Relaxed structures from a DFT study of these cases:
- an N dangling bond (backed by two Si and one Ga) with O in place of the N near the interface of Si3N4 on the polar faces of Al0.25Ga0.75N
- an N dangling bond (backed by two Si and one Ga) near the interface of Si3N4 on the polar faces of Al0.25Ga0.75N

They can include metastable forms and reference structures, such as a clean host or a free molecule. Learned potentials proposed many of the starting structures, and made any amorphous part.

A periodic cell (Al20Ga55H20N145OSi50, charge +1, net moment 1 μB), relaxed in r2SCAN:
291
Lattice="11.4786 0 0 -0.4415 11.4701 0 -0.3003 -0.2072 23.7841" pbc="T T T"
H 7.278 10.311 0.02
N 10.195 1.203 0.473
N 0.04 6.634 0.541
N 9.171 4.41 0.681
N 6.988 1.982 0.781
N 3.83 2.718 0.835
N 0.748 3.524 0.839
N 6.087 5.028 0.769
N 2.125 8.9 0.838
N 10.561 9.682 0.819
N 4.301 11.085 0.775
N 1.634 0.419 0.944
N 3.1 5.806 0.945
N 8.302 7.371 0.921
N 5.243 8.044 0.909
N 7.467 10.424 1.006
Ga 8.739 2.499 1.241
Ga 10.138 7.859 1.33
Al 9.249 10.969 1.311
Ga 6.536 0.279 1.421
Ga 3.357 0.896 1.438
Al 0.403 1.68 1.353
Ga 5.687 3.189 1.399
Ga 10.949 4.874 1.4
Ga 7.833 5.573 1.446
Ga 1.791 7.051 1.372
Al 0.839 10.189 1.409
Ga 2.577 4.099 1.457
Al 4.762 6.271 1.45
Ga 6.985 8.633 1.543
Ga 3.901 9.333 1.491
N 9.228 10.936 3.231
N 0.358 1.754 3.271
N 8.79 2.513 3.252
N 10.964 4.844 3.312
N 10.103 7.84 3.292
N 0.862 10.075 3.322
N 6.528 0.205 3.37
N 3.492 0.954 3.384
N 5.662 3.319 3.358
N 2.576 4.054 3.406
N 7.824 5.545 3.369
N 4.825 6.327 3.373
N 1.737 7.11 3.371
N 3.898 9.319 3.418
N 6.948 8.612 3.452
Ga 1.685 0.444 3.913
Ga 10.098 1.24 3.938
Ga 6.997 2.011 3.928
Ga 9.202 4.284 3.948
Al 3.043 5.827 3.922
Ga 10.548 9.647 3.925
Ga 3.903 2.752 3.987
Ga 0.805 3.516 3.962
Al 6.087 5.054 3.973
Ga -0.031 6.606 3.987
Ga 8.332 7.34 3.972
Al 5.216 8.076 4.011
Al 2.139 8.854 3.991
Ga 7.456 10.433 3.965
Ga 4.345 11.142 4.03
N 1.697 0.456 5.891
N 10.1 1.223 5.896
N 6.989 1.953 5.904
N 3.897 2.745 5.934
N 0.778 3.539 5.922
N 9.254 4.295 5.901
N 6.107 5.038 5.861
N 3.001 5.838 5.852
N -0.027 6.551 5.941
N 8.337 7.353 5.911
N 5.193 8.124 5.894
N 2.168 8.846 5.897
N 10.539 9.646 5.882
N 7.425 10.451 5.923
N 4.371 11.124 5.986
Al 6.549 0.209 6.526
Ga 8.763 2.495 6.507
Ga 5.671 3.254 6.531
Ga 2.572 4.046 6.519
Al 10.984 4.795 6.517
Ga 7.875 5.551 6.493
Ga 4.776 6.314 6.515
Al 1.724 7.089 6.488
Ga 10.116 7.864 6.519
Ga 6.979 8.637 6.496
Al 3.896 9.361 6.521
Ga 0.839 10.14 6.537
Ga 9.214 10.911 6.536
Ga 3.456 0.958 6.559
Ga 0.39 1.732 6.55
N 6.54 0.208 8.437
N 10.994 4.78 8.418
N 7.829 5.545 8.433
N 1.732 7.086 8.384
N 6.949 8.617 8.447
N 3.928 9.323 8.415
N 3.427 0.992 8.531
N 0.424 1.692 8.53
N 8.76 2.495 8.455
N 5.635 3.276 8.498
N 2.615 3.998 8.489
N 4.829 6.307 8.482
N 10.111 7.893 8.464
N 0.859 10.184 8.515
N 9.219 10.906 8.501
Ga 9.201 4.304 9.027
Al 6.111 5.026 9.047
Ga -0.033 6.59 9.02
Ga 8.319 7.35 9.005
Al 5.225 8.082 9.025
Ga 10.095 1.238 9.091
Ga 6.985 1.99 9.088
Al 3.902 2.746 9.096
Ga 0.843 3.51 9.123
Ga 3.025 5.805 9.086
Ga 2.161 8.848 9.107
Ga 10.578 9.668 9.149
Ga 7.426 10.398 9.066
Ga 4.314 11.126 9.064
Al 1.723 0.444 9.167
N 6.131 4.997 10.95
N -0.011 6.628 10.947
N 8.348 7.372 10.917
N 5.215 8.079 10.916
N 3.906 2.753 11.009
N 9.196 4.299 10.954
N 4.275 11.04 11.012
N 1.692 0.443 11.102
N 10.078 1.289 11.059
N 7.041 1.972 11.066
N 0.822 3.489 11.134
N 2.97 5.825 11.054
N 2.187 8.792 11.081
N 7.441 10.403 11.053
N 10.588 9.721 11.177
Ga 10.964 4.858 11.526
Ga 6.476 0.164 11.602
Al 8.782 2.568 11.591
Ga 5.677 3.226 11.617
Ga 7.868 5.614 11.58
Ga 4.791 6.269 11.552
Ga 10.102 7.878 11.593
Ga 6.989 8.582 11.559
Al 3.933 9.259 11.604
Ga 9.183 10.983 11.588
Ga 3.484 0.95 11.708
Al 0.364 1.703 11.662
Ga 2.608 4.036 11.746
Al 1.67 7.061 11.675
Ga 0.956 10.103 11.869
H 0.236 1.553 13.24
H 3.739 1.135 13.293
N 6.09 0.015 13.433
N 8.907 2.957 13.395
N 6.973 8.285 13.445
N 10.774 5.202 13.451
N 8.055 5.78 13.5
N 4.981 6.118 13.464
N 9.99 7.812 13.485
N 1.403 7.122 13.557
N 4.052 8.697 13.556
N 5.567 3.151 13.739
N 2.975 4.246 13.697
O 8.885 0.16 13.83
N 1.554 9.812 13.817
H 6.549 3.38 13.939
H -0.046 4.529 13.873
Si 9.127 4.575 13.94
H 4.252 9.633 13.947
Si 8.392 7.427 14.008
Si 5.483 7.638 14.047
Si -0.224 6.839 14.119
Si 4.606 4.662 14.241
H 0.437 2.67 14.298
Si 2.38 8.339 14.323
Si 5.589 1.345 14.441
Si 6.955 11.239 14.507
Si 8.79 1.748 14.585
N 0.523 3.414 15.007
Si 0.864 10.594 15.106
N 7.211 1.424 15.192
Si 2.114 3.951 15.171
N 1.495 0.808 15.351
N 10.654 10.626 15.542
N 9.18 4.334 15.61
N 3.303 2.789 15.731
N 8.46 7.868 15.713
N 4.627 0.498 15.759
N 10.066 1.849 15.761
N 5.687 7.672 15.755
N 6.589 10.199 15.782
N -0.393 6.804 15.87
Si 10.588 3.465 16.04
N 4.72 4.843 15.962
N 2.807 8.048 16.01
Si -0.159 0.781 16.105
Si 2.988 1.174 16.114
H 9.021 5.13 16.215
N 1.94 5.294 16.26
Si 7.037 8.609 16.294
Si 9.798 7.604 16.755
Si 4.372 7.949 16.752
N 1.29 10.039 16.75
Si 5.264 10.888 16.778
H 6.412 2.073 16.923
Si 4.549 3.367 16.862
Si 0.474 5.774 17.02
Si 3.44 5.423 17.066
Si -0.364 10.205 17.157
N 4.24 9.598 17.374
N 11.066 4.221 17.471
Si 2.505 9.18 17.459
N 5.682 2.367 17.582
H 6.809 6.055 17.689
N 2.564 1.379 17.765
N 10.304 8.923 17.804
N -0.15 0.33 17.854
N 9.394 6.447 17.945
N 6.843 0.136 18.032
N 3.475 4.012 18.041
N 4.062 6.72 17.957
N 7.076 8.782 18.006
H 1.865 0.713 18.08
H 8.726 2.152 18.531
N 0.597 6.759 18.451
Si 7.922 6.002 18.65
Si 7.366 10.373 18.737
Si 2.656 2.739 18.8
Si 10.053 3.896 18.915
Si 5.905 1.283 19.022
N 9.638 2.217 18.977
N 8.348 4.438 19.196
Si 10.558 6.526 19.237
N 2.106 8.858 19.189
Si 10.356 0.694 19.275
N 8.972 10.683 19.358
Si 10.104 9.307 19.503
Si 6.499 8.138 19.576
Si 4.274 6.295 19.689
N 4.972 -0.057 19.809
N 1.291 3.038 19.825
Si 1.6 7.279 19.8
N 10.923 4.988 19.936
N 3.819 2.307 19.958
N 5.415 4.91 20.009
N 2.562 5.868 20.123
N 7.491 6.871 20.102
N 4.89 7.937 20.129
N 6.397 2.487 20.23
N 9.891 7.783 20.181
N 6.635 9.767 20.174
N 2.134 0.335 20.347
Si 7.108 4.054 20.299
Si 1.712 10.078 20.43
Si 1.116 4.664 20.476
N -0.032 9.899 20.453
Si 3.766 0.748 20.648
Si 4.89 3.378 20.614
Si 4.776 9.748 20.662
Si 1.117 1.602 20.912
N 10.98 0.943 20.996
H -0.392 10.71 20.972
Si 8.686 7.382 21.332
N 0.702 7.375 21.416
H 0.164 8.242 21.378
N 3.129 9.893 21.526
Si 7.253 10.105 21.776
N 8.36 0.293 22.015
N 7.341 4.331 22.035
N 0.771 4.836 22.187
N 9.541 6.037 22.219
N 8.194 8.755 22.181
N 4.064 0.953 22.325
N 4.499 3.655 22.266
N 5.522 10.159 22.262
H 7.558 0.836 22.36
Si 9.8 1.263 22.377
N 1.662 2.303 22.394
N 10.103 3.043 22.378
H 5.462 6.145 22.393
Si -0.167 6.249 22.507
Si 8.953 4.411 22.692
Si 5.758 4.756 22.802
Si 4.042 10.839 22.811
Si 3.416 2.42 22.901
Si 0.364 3.356 22.9
H 1.9 8.673 23.6
H 10.21 9.452 23.578
H 7.942 7.321 23.694
H 4.973 7.894 23.672

A periodic cell (Al20Ga55H20N145OSi50), relaxed in HSE06:
291
Lattice="11.4786 0 0 -0.4415 11.4701 0 -0.3003 -0.2072 23.7841" pbc="T T T"
H 7.306 10.315 0.02
N 10.197 1.203 0.475
N 0.038 6.634 0.534
N 9.172 4.41 0.677
N 6.992 1.981 0.802
N 3.831 2.717 0.83
N 0.75 3.525 0.836
N 6.089 5.028 0.763
N 2.124 8.901 0.844
N 10.563 9.683 0.828
N 4.305 11.078 0.768
N 8.306 7.374 0.92
N 5.245 8.043 0.914
N 1.637 0.417 0.961
N 3.1 5.807 0.964
N 7.473 10.422 1.008
Ga 8.745 2.499 1.24
Ga 10.141 7.859 1.332
Al 9.253 10.972 1.319
Ga 6.538 0.274 1.418
Ga 3.365 0.895 1.432
Al 0.405 1.681 1.354
Ga 5.687 3.192 1.393
Ga 10.95 4.874 1.391
Ga 7.833 5.574 1.439
Ga 1.787 7.052 1.37
Al 0.84 10.19 1.422
Ga 2.578 4.095 1.455
Al 4.765 6.269 1.452
Ga 6.989 8.632 1.543
Ga 3.902 9.331 1.492
N 9.23 10.937 3.237
N 0.359 1.757 3.272
N 8.795 2.515 3.252
N 10.965 4.846 3.305
N 10.104 7.841 3.294
N 0.864 10.075 3.331
N 6.53 0.203 3.369
N 3.498 0.955 3.38
N 5.664 3.321 3.354
N 2.577 4.053 3.403
N 7.828 5.546 3.364
N 4.83 6.328 3.373
N 1.735 7.112 3.368
N 3.901 9.321 3.418
N 6.951 8.613 3.452
Ga 1.691 0.447 3.909
Ga 10.1 1.242 3.94
Ga 7 2.012 3.922
Ga 9.205 4.286 3.946
Al 3.044 5.828 3.914
Ga 10.549 9.646 3.929
Ga 3.906 2.754 3.986
Ga 0.805 3.521 3.96
Al 6.091 5.054 3.972
Ga -0.03 6.606 3.988
Ga 8.332 7.34 3.974
Al 5.218 8.078 4.012
Al 2.143 8.852 3.993
Ga 7.456 10.434 3.968
Ga 4.348 11.142 4.032
N 3.004 5.84 5.844
N 1.701 0.459 5.886
N 10.102 1.224 5.896
N 6.992 1.956 5.898
N 3.9 2.747 5.929
N 0.78 3.541 5.917
N 9.256 4.297 5.898
N 6.112 5.04 5.858
N -0.025 6.553 5.938
N 8.338 7.356 5.911
N 5.197 8.126 5.892
N 2.172 8.848 5.895
N 10.54 9.648 5.884
N 7.428 10.453 5.923
N 4.374 11.127 5.984
Al 6.551 0.212 6.528
Ga 0.393 1.735 6.55
Ga 8.764 2.497 6.508
Ga 5.673 3.256 6.531
Ga 2.574 4.049 6.517
Al 10.987 4.797 6.519
Ga 7.878 5.553 6.495
Ga 4.778 6.317 6.512
Al 1.728 7.09 6.486
Ga 10.118 7.864 6.523
Ga 6.98 8.64 6.5
Al 3.901 9.363 6.522
Ga 0.842 10.144 6.536
Ga 9.215 10.913 6.541
Ga 3.459 0.962 6.561
N 6.543 0.214 8.435
N 10.996 4.782 8.415
N 7.833 5.547 8.432
N 1.734 7.09 8.377
N 6.952 8.621 8.447
N 3.932 9.327 8.413
N 3.431 0.996 8.525
N 0.426 1.696 8.523
N 8.761 2.498 8.452
N 5.637 3.28 8.49
N 2.618 4.004 8.478
N 4.833 6.311 8.472
N 10.113 7.895 8.463
N 0.862 10.186 8.508
N 9.219 10.908 8.504
Ga 9.204 4.306 9.032
Ga -0.029 6.591 9.021
Ga 8.319 7.351 9.012
Al 5.228 8.084 9.027
Ga 10.098 1.244 9.089
Ga 6.985 1.996 9.095
Al 3.903 2.755 9.102
Ga 0.851 3.513 9.127
Al 6.112 5.029 9.052
Ga 3.029 5.81 9.089
Ga 2.165 8.85 9.107
Ga 7.422 10.402 9.073
Ga 4.318 11.13 9.07
Al 1.726 0.447 9.164
Ga 10.584 9.668 9.151
N 6.132 4.999 10.945
N -0.009 6.628 10.944
N 8.349 7.374 10.918
N 5.219 8.083 10.914
N 3.905 2.762 11
N 9.2 4.301 10.956
N 2.971 5.838 11.035
N 4.28 11.045 11.012
N 1.693 0.443 11.088
N 10.078 1.291 11.051
N 7.041 1.978 11.064
N 0.825 3.492 11.121
N 2.188 8.801 11.075
N 7.438 10.408 11.058
N 10.592 9.72 11.172
Ga 10.973 4.856 11.532
Ga 6.473 0.176 11.623
Al 8.782 2.57 11.596
Ga 5.669 3.23 11.634
Ga 7.866 5.613 11.586
Ga 4.787 6.27 11.559
Ga 10.106 7.876 11.599
Ga 6.989 8.582 11.568
Al 3.935 9.261 11.604
Ga 9.188 10.983 11.564
Ga 3.482 0.964 11.705
Al 0.37 1.708 11.651
Al 1.675 7.066 11.678
Ga 2.607 4.055 11.783
Ga 0.963 10.11 11.876
H 0.246 1.523 13.223
H 3.699 1.133 13.292
N 6.072 0.056 13.449
N 8.916 2.956 13.396
N 6.976 8.276 13.448
N 10.796 5.197 13.455
N 8.076 5.776 13.496
N 5.001 6.111 13.457
N 1.389 7.16 13.547
N 9.991 7.808 13.486
N 4.056 8.696 13.553
N 5.548 3.157 13.723
N 2.935 4.285 13.659
N 1.567 9.836 13.817
O 8.858 0.182 13.86
H -0.025 4.529 13.886
Si 9.148 4.574 13.935
H 4.261 9.628 13.945
H 6.517 3.4 13.951
Si 8.395 7.419 14.008
Si 5.485 7.62 14.042
Si -0.217 6.841 14.116
Si 4.534 4.662 14.215
H 0.443 2.643 14.316
Si 2.379 8.353 14.316
Si 5.553 1.379 14.472
Si 6.928 11.277 14.529
Si 8.778 1.765 14.605
N 0.543 3.391 15.012
Si 2.162 3.906 15.126
Si 0.875 10.604 15.114
N 7.192 1.454 15.213
N 1.492 0.811 15.373
N 10.664 10.624 15.544
N 9.201 4.325 15.601
N 3.357 2.739 15.703
N 8.46 7.866 15.712
N 4.623 0.472 15.782
N 10.068 1.846 15.77
N 5.688 7.672 15.751
N 6.584 10.207 15.784
N 4.683 4.837 15.947
N -0.395 6.794 15.867
Si 10.609 3.457 16.032
N 2.807 8.053 16.004
Si -0.152 0.78 16.111
Si 2.984 1.182 16.149
H 9.038 5.112 16.212
N 1.932 5.258 16.251
Si 7.034 8.614 16.282
Si 9.801 7.596 16.749
Si 4.371 7.936 16.746
Si 4.513 3.346 16.845
N 1.294 10.038 16.755
Si 5.253 10.878 16.781
H 6.386 2.061 16.924
Si 0.478 5.754 17.007
Si 3.424 5.402 17.055
Si -0.361 10.201 17.155
Si 2.51 9.169 17.45
N 4.242 9.578 17.384
N 11.057 4.218 17.471
N 5.664 2.364 17.587
H 6.803 6.061 17.695
N 2.554 1.372 17.792
N 10.307 8.914 17.8
N -0.164 0.317 17.856
N 9.395 6.44 17.941
N 4.045 6.709 17.949
N 6.832 0.131 18.037
N 7.076 8.783 18
N 3.476 4.015 18.06
H 1.956 0.655 18.175
N 0.598 6.748 18.442
H 8.736 2.152 18.53
Si 7.925 6.002 18.648
Si 7.359 10.372 18.731
Si 2.656 2.741 18.799
Si 10.054 3.897 18.91
Si 5.892 1.289 19.011
N 9.641 2.216 18.985
N 8.348 4.439 19.2
Si 10.56 6.522 19.227
N 2.104 8.85 19.187
Si 10.355 0.689 19.272
N 8.966 10.677 19.36
Si 10.101 9.304 19.491
Si 6.494 8.134 19.562
Si 4.265 6.287 19.67
N 4.969 -0.057 19.812
N 1.288 3.039 19.833
Si 1.596 7.271 19.787
N 10.922 4.988 19.936
N 3.802 2.304 19.98
N 5.415 4.914 20.029
N 2.556 5.869 20.128
N 7.489 6.871 20.098
N 4.887 7.934 20.116
N 6.387 2.493 20.226
N 9.889 7.781 20.174
N 6.63 9.761 20.168
Si 7.096 4.063 20.292
N 2.129 0.325 20.363
N -0.033 9.894 20.443
Si 1.711 10.069 20.424
Si 1.116 4.667 20.47
Si 4.885 3.375 20.611
Si 4.776 9.748 20.649
Si 3.761 0.741 20.653
Si 1.119 1.605 20.908
N 10.981 0.939 21
H -0.39 10.707 20.958
Si 8.682 7.38 21.319
H 0.143 8.227 21.35
N 0.689 7.367 21.401
N 3.134 9.893 21.519
Si 7.254 10.095 21.765
N 8.368 0.278 22.024
N 7.341 4.328 22.033
N 0.766 4.833 22.185
N 9.536 6.034 22.216
N 8.188 8.745 22.179
H 7.563 0.827 22.342
N 4.061 0.945 22.331
N 4.501 3.648 22.268
N 5.525 10.154 22.253
Si 9.807 1.256 22.373
N 1.661 2.3 22.398
N 10.103 3.037 22.384
H 5.457 6.143 22.395
Si -0.176 6.243 22.491
Si 8.952 4.408 22.686
Si 5.758 4.753 22.79
Si 4.046 10.832 22.801
Si 3.416 2.416 22.893
Si 0.362 3.352 22.896
H 1.892 8.684 23.608
H 10.216 9.459 23.59
H 7.953 7.331 23.695
H 4.977 7.888 23.679

A periodic cell (Al20Ga55H20N145OSi50), relaxed in HSE06:
291
Lattice="11.4786 0 0 -0.4415 11.4701 0 -0.3003 -0.2072 23.7841" pbc="T T T"
H 7.297 10.308 0.017
N 10.198 1.204 0.472
N 0.038 6.633 0.531
N 9.173 4.41 0.675
N 6.992 1.98 0.796
N 3.832 2.716 0.83
N 0.751 3.524 0.833
N 6.089 5.027 0.764
N 2.122 8.9 0.843
N 10.562 9.682 0.826
N 4.305 11.077 0.766
N 8.305 7.372 0.918
N 5.243 8.041 0.914
N 1.635 0.416 0.952
N 3.099 5.806 0.96
N 7.471 10.419 1.004
Ga 8.743 2.498 1.243
Ga 10.139 7.858 1.333
Al 9.251 10.969 1.318
Ga 6.539 0.273 1.42
Ga 3.362 0.894 1.433
Al 0.405 1.679 1.355
Ga 5.688 3.19 1.397
Ga 10.951 4.872 1.393
Ga 7.833 5.573 1.443
Ga 1.787 7.051 1.374
Al 0.838 10.19 1.422
Ga 2.578 4.094 1.458
Al 4.762 6.268 1.455
Ga 6.987 8.63 1.545
Ga 3.9 9.33 1.492
N 9.226 10.934 3.234
N 0.356 1.753 3.271
N 8.791 2.512 3.251
N 10.962 4.843 3.307
N 10.101 7.837 3.292
N 0.86 10.073 3.329
N 6.526 0.202 3.368
N 3.491 0.952 3.379
N 5.66 3.317 3.355
N 2.573 4.05 3.404
N 7.825 5.542 3.365
N 4.824 6.324 3.374
N 1.73 7.109 3.37
N 3.895 9.318 3.417
N 6.947 8.609 3.452
Ga 1.685 0.444 3.918
Ga 10.096 1.238 3.941
Ga 6.997 2.009 3.928
Al 3.039 5.825 3.92
Ga 10.545 9.643 3.931
Ga 3.902 2.75 3.988
Ga 0.8 3.516 3.966
Ga 9.201 4.281 3.952
Al 6.087 5.051 3.975
Ga -0.036 6.603 3.993
Ga 8.329 7.336 3.978
Al 5.213 8.075 4.013
Al 2.137 8.85 3.997
Ga 7.452 10.431 3.969
Ga 4.342 11.139 4.032
N 2.995 5.835 5.847
N 1.69 0.454 5.891
N 10.094 1.219 5.892
N 6.987 1.952 5.9
N 3.892 2.742 5.93
N 0.77 3.535 5.922
N 9.249 4.29 5.902
N 6.105 5.035 5.859
N -0.035 6.549 5.942
N 8.333 7.349 5.912
N 5.187 8.121 5.891
N 2.161 8.845 5.897
N 10.532 9.642 5.88
N 7.419 10.447 5.918
N 4.364 11.122 5.981
Al 6.543 0.205 6.528
Ga 8.761 2.488 6.519
Ga 5.666 3.25 6.533
Ga 2.565 4.043 6.52
Al 10.979 4.792 6.526
Ga 7.872 5.547 6.5
Ga 4.771 6.312 6.513
Al 1.719 7.086 6.49
Ga 10.11 7.865 6.534
Ga 6.973 8.634 6.5
Al 3.891 9.358 6.523
Ga 0.828 10.139 6.548
Ga 9.208 10.909 6.543
Ga 3.449 0.955 6.565
Ga 0.379 1.727 6.562
N 6.529 0.208 8.427
N 10.985 4.778 8.424
N 7.825 5.537 8.437
N 1.723 7.085 8.38
N 6.941 8.609 8.439
N 3.918 9.321 8.413
N 3.418 0.988 8.527
N 0.407 1.686 8.534
N 8.758 2.486 8.462
N 5.626 3.273 8.491
N 2.605 3.996 8.481
N 4.822 6.303 8.472
N 10.103 7.897 8.475
N 0.841 10.18 8.519
N 9.206 10.901 8.49
Ga 9.194 4.293 9.04
Ga -0.041 6.591 9.024
Ga 8.309 7.347 9.012
Al 5.218 8.078 9.023
Ga 10.08 1.211 9.133
Ga 6.977 1.986 9.09
Al 3.891 2.745 9.099
Ga 0.838 3.5 9.128
Al 6.102 5.022 9.05
Ga 3.018 5.804 9.087
Ga 2.149 8.848 9.108
Ga 7.418 10.396 9.074
Ga 4.31 11.124 9.072
Al 1.711 0.44 9.171
Ga 10.552 9.684 9.194
N 6.122 4.99 10.948
N 8.339 7.363 10.921
N 5.202 8.07 10.909
N 3.892 2.752 10.998
N 9.191 4.29 10.973
N 2.961 5.829 11.035
N -0.017 6.622 10.953
N 7.407 10.39 11.014
N 4.265 11.037 11.016
N 1.679 0.437 11.094
N 10.057 1.253 11.081
N 7.029 1.971 11.055
N 0.814 3.482 11.126
N 2.172 8.795 11.076
N 10.552 9.733 11.202
Ga 10.971 4.848 11.512
Ga 6.472 0.156 11.604
Al 8.775 2.533 11.597
Ga 5.659 3.213 11.614
Ga 7.851 5.612 11.58
Ga 4.777 6.265 11.555
Ga 10.096 7.886 11.592
Ga 6.975 8.589 11.552
Al 3.922 9.254 11.594
Ga 3.468 0.951 11.709
Al 0.342 1.689 11.655
Al 1.67 7.062 11.675
Ga 2.6 4.045 11.773
Ga 9.098 10.966 11.802
Ga 0.93 10.102 11.868
H 0.263 1.554 13.237
H 3.696 1.118 13.289
N 6.146 0.095 13.445
N 8.905 2.975 13.376
N 6.975 8.26 13.43
N 10.809 5.202 13.476
N 8.083 5.788 13.518
N 5.008 6.108 13.454
N 9.997 7.805 13.482
N 4.062 8.693 13.547
N 1.399 7.155 13.552
O 8.466 11.183 13.602
N 5.555 3.149 13.727
N 2.944 4.29 13.651
N 1.577 9.829 13.818
H 6.528 3.42 13.891
H -0.004 4.53 13.884
Si 9.178 4.597 13.85
H 4.272 9.624 13.939
Si 8.4 7.444 14.004
Si 5.495 7.62 14.031
Si -0.209 6.86 14.114
Si 4.544 4.661 14.206
H 0.463 2.641 14.303
Si 2.393 8.353 14.313
Si 7.092 11.273 14.426
Si 5.612 1.367 14.458
Si 8.694 2.315 14.935
N 0.568 3.397 14.996
Si 2.186 3.924 15.119
Si 0.892 10.595 15.115
N 7.287 1.452 15.192
N 1.501 0.805 15.373
N 9.103 4.061 15.541
N 10.685 10.6 15.556
N 3.357 2.751 15.703
N 5.709 7.692 15.74
N 8.468 7.88 15.707
N 6.636 10.252 15.745
N 4.662 0.502 15.767
N 10.108 1.845 15.825
N 4.693 4.843 15.941
N -0.405 6.788 15.861
N 2.825 8.05 16.005
Si -0.141 0.746 16.113
Si 3.001 1.188 16.135
Si 10.711 3.423 16.064
H 8.662 4.659 16.229
N 1.941 5.268 16.251
Si 7.05 8.657 16.256
Si 9.794 7.596 16.747
Si 4.395 7.947 16.735
Si 5.299 10.892 16.74
Si 4.514 3.353 16.838
N 1.32 10.039 16.76
H 6.383 2.047 16.928
Si 0.495 5.788 17.001
Si 3.438 5.415 17.053
Si -0.333 10.187 17.167
Si 2.543 9.178 17.447
N 4.272 9.596 17.357
N 11.046 4.265 17.457
N 5.675 2.38 17.583
H 6.821 6.057 17.685
N 2.578 1.376 17.782
N 10.319 8.908 17.804
N -0.139 0.309 17.863
N 9.402 6.441 17.942
N 4.067 6.719 17.945
N 6.846 0.149 18.028
N 7.086 8.802 17.985
N 3.486 4.024 18.057
H 1.996 0.65 18.173
N 0.61 6.763 18.439
Si 7.934 6.014 18.65
Si 7.369 10.386 18.721
H 8.68 2.174 18.771
Si 2.669 2.744 18.794
Si 10.06 3.911 18.917
Si 5.894 1.292 19.007
N 9.671 2.23 18.977
N 8.352 4.442 19.195
Si 10.571 6.538 19.225
N 2.127 8.857 19.183
Si 10.376 0.69 19.27
N 8.976 10.687 19.356
Si 6.503 8.15 19.547
Si 10.108 9.31 19.491
Si 4.279 6.298 19.666
N 4.978 -0.052 19.808
N 1.295 3.044 19.822
Si 1.611 7.281 19.787
N 10.937 5.001 19.927
N 3.815 2.307 19.974
N 5.424 4.919 20.025
N 2.569 5.876 20.123
N 7.493 6.881 20.09
N 4.899 7.945 20.11
N 6.399 2.5 20.218
N 9.894 7.788 20.176
N 6.641 9.773 20.16
Si 7.096 4.076 20.294
N 2.139 0.331 20.356
N -0.02 9.896 20.437
Si 1.724 10.075 20.419
Si 1.129 4.673 20.468
Si 4.893 3.38 20.61
Si 4.786 9.755 20.646
Si 3.771 0.744 20.652
Si 1.128 1.608 20.906
N 10.993 0.936 21.003
H -0.375 10.708 20.957
Si 8.686 7.385 21.319
H 0.154 8.232 21.347
N 0.697 7.37 21.396
N 3.143 9.9 21.515
Si 7.261 10.103 21.761
N 8.375 0.286 22.018
N 7.346 4.336 22.031
N 0.772 4.836 22.18
N 9.541 6.036 22.209
N 8.193 8.751 22.174
N 5.533 10.161 22.248
N 4.069 0.949 22.328
N 4.507 3.651 22.265
H 7.574 0.828 22.356
Si 9.815 1.258 22.378
N 1.67 2.308 22.391
N 10.109 3.04 22.379
H 5.457 6.144 22.396
Si -0.17 6.246 22.491
Si 8.957 4.41 22.688
Si 5.76 4.755 22.795
Si 4.053 10.836 22.8
Si 3.421 2.419 22.894
Si 0.368 3.356 22.894
H 1.889 8.681 23.608
H 10.215 9.457 23.588
H 7.95 7.326 23.693
H 4.974 7.883 23.679
